Simulation summary

O8 Si3 Ti1 (Immm)
functional: vdW-DF2
remark: doubtful: it includes the strain energy of another functional's geometry
formation energy: -2.71 eV/atom